Crystal  Space group  Case  Functional  Density of states within about 0.4 eV of the Fermi level [states/eV per atom]
Tl2PdCuF6  I4/mmm  neutral F vacancy, 30-atom cell  PBEsol  0.277
SrPd2InSi  P4/nmm  neutral Sr vacancy, 30-atom cell  r²SCAN+D3(BJ)  0.483